Q: What does LAK give for the calcium tungsten arsenide Ca3W2As6 (#139)?
A: The density of states within about 0.4 eV of the Fermi level is 0.530 states/eV per atom.